First-principles data

When the (001) surface of LaPdGe2 (Cmcm) (6.6 Å film) is calculated with r²SCAN, the average nearest-neighbour interatomic distance is 2.671 Å, the vertical distance between the film's topmost and bottommost nuclei is 4.621 Å and the shortest interatomic distance is 2.461 Å.
When a neutral Ir-on-Zn antisite (Ir(Zn)) in cubic Ir2ZnGa (Fm-3m) (32-atom simulation cell, with respect to the elemental phases) is calculated with PET-OMAD-S (machine-learned potential), the formation energy is 1.62 eV.
We ran PBEsol on the (10-11) surface of Ti6Ni7 (R-3m) (12.1 Å film) and found that its mean density of states in a window of roughly ±0.2 eV centred on E_F is 1.317 states/eV per atom.
When the (10-10) surface plane of rhombohedral ordered Cd0.5Hg0.5S (R-3m) (slab thickness = 7.1 Å) is calculated with HSEsol, the CBM depth below vacuum is 4.50 eV.